First-principles data

* Ti₂FePtCo₂Al₂ in P-4m2: GGA-PBEsol E_form -0.71 eV atom⁻¹